Simulation summary

| formula | space group | system | functional | remark | result | experiment |
|---|---|---|---|---|---|---|
| BaSb | P-6m2, no. 187 | - | r²SCAN | - | formation energy -1.20 eV per atom | - |
| LuYH4S4Cl2 | Pm, no. 6 | - | PBEsol | - | ε(0) 8.4 | - |
| Hg2CdMg3Se2Te4 | P1, no. 1 | - | r²SCAN | - | formation energy -0.77 eV per atom | - |
| Ca4Zn2SbAsBi2 | Cm, no. 8 | - | r²SCAN | - | formation energy -0.92 eV per atom | - |
| Na2YSbSe4 | P2/m | - | r²SCAN | - | average volume per atom 25.8 Å^3/atom | - |
| GaAuLaCd | F-43m, no. 216 | - | MS-PBEl | - | average DOS within approximately ±0.2 eV of the Fermi level 0.380 states/eV per atom | - |
| Al2CuCo3 | P4mm, no. 99 | - | r²SCAN | - | average volume per atom 11.6 Å^3/atom | - |
| NiTiSi4 | R-3m, no. 166 | - | LDA | - | formation energy -0.43 eV per atom | - |
| AlB3N4 | P-43m, no. 215 | [111] axis strained uniaxially by +1.5% | LDA | - | elastic strain energy 3.113 meV per atom; uniaxial tensile stress (negative in compression) 10.10 GPa | - |
| La2Cu2GeZn | P-6m2, no. 187 | - | PBEsol | doubtful: the cell is unstable against strain in DFT | elastic stiffness c11 127.9 GPa; elastic stiffness c12 60.08 GPa; elastic stiffness c13 60.43 GPa; elastic stiffness c33 81.32 GPa; elastic stiffness c44 -50.57 GPa | - |
| ZnLiNaGeSe4 | Pc, no. 7 | - | vdW-DF3-opt2 | doubtful: it includes the strain energy of another functional's geometry | enthalpy of mixing ΔH_mix from the Pc end members Li2ZnGeSe4 and Na2ZnGeSe4 22.73 meV per atom | - |
| ZnMgO2 | P-4m2, no. 115 | under 5 GPa pressure | LDA | - | calculated energy band gap 2.04 eV | Mg0.5Zn0.5O (alloy): band gap 4.5 eV (film, metastable solid solution) |